| crystal | space group | theory | result |
|---|---|---|---|
| La$_{2}$NI$_{3}$ | C2/m | r2SCAN+rVV10 | m$_{e}$* 1.40 m_0 |
| Ca2MgAu7 | P-4m2 | DFT (r2SCAN) | real part of the dielectric function at 633 nm -7.2; ε$_{2}$ at 633 nm 11 |
| ScIrCuSn | F$\bar{4}$3m | DFT (r2SCAN) | imaginary part of the interband dielectric function at 3 eV 14; imaginary part of the interband dielectric function at 5 eV 14 |
| CaIn$_{6}$ | P4/nbm | DFT (r2SCAN) | imaginary part of the interband dielectric function at 3 eV 13; imaginary part of the interband dielectric function at 5 eV 2.6 |